1. Ba1 Fe1 O6 Sb1 (space group No. 149), spin-paired calculation: r²SCAN energy relative to the ferromagnetic start 1727 meV per Fe atom
2. Fe2PtMn3Ni2 (space group R3m): PET-OMat-S (machine-learned potential) volume 11.9 Å³/atom
3. TiSi4C5 (space group R3m), +1% uniaxial strain along [1-100]: GFN1-xTB (tight binding) volume 11.4 Å³/atom
4. MgIn2SiO6 (space group R-3): PBEsol formation energy -2.19 eV/atom
5. Ag2 Si1 Sn1 Te4 (space group No. 40): PET-MAD-S 1.6 (machine-learned potential) highest zone-centre vibration of the computed cell 360.9 cm⁻¹, energy relative to the Fmm2 order 80.65 meV/atom
6. Ag8 Au1 La10 Zn1 (space group No. 139): r²SCAN volume 27.6 Å³/atom
7. Hf1 Ta4 W5 (space group No. 123): PBEsol (remark: without LO-TO splitting) highest zone-center phonon 192 cm-1
8. ScMnPd2 (space group P4/mmm): MS1 magnetic moment 0.98 μB/atom
9. Cu1 F6 Ga1 K1 (space group No. 5): PBEsol largest spin moment on one atom 0.726 μB
10. Mo1 Ta1 W5 (space group No. 42): LDA (remark: doubtful: it includes the strain energy of another functional's geometry) formation energy -0.03 eV/atom
11. S2 Se2 V1 Zr1 (space group No. 187): rVV10 bulk modulus 42 GPa
12. C1 Hg1 N2 (space group No. 166): WC formation energy 0.35 eV/atom [experiment: C1 Hg1 N2 (phase not stated): formation enthalpy 276 kJ/mol, or 0.715 eV/atom (298 K)]
13. Fe6 Sn1 Tl1 (space group No. 123): PBEsol formation energy 0.23 eV/atom
14. Mn4SnSb3 (space group P-6m2), spins parallel: LDA magnetic moment 1.21 μB/atom
15. Be1 Cd2 Se2 Te1 (space group No. 156): HSE06 formation energy -0.66 eV/atom
16. Mn5 Ni1 (space group No. 38): LDA density of states within about 0.2 eV of the Fermi level 1.301 states/eV per atom